Within r2SCAN, SnPt₂Pd₆ [#12] is found to have an orbital-resolved DOS at EF for Pd 4d (eV⁻¹ per Pd atom) of 0.93, an orbital-resolved DOS at EF for Pt 5d (eV⁻¹ per Pt atom) of 1.22, an orbital-resolved DOS at EF for Sn 5s (eV⁻¹ per Sn atom) of 0.10 and an orbital-resolved DOS at EF for Sn 5p (eV⁻¹ per Sn atom) of 0.19.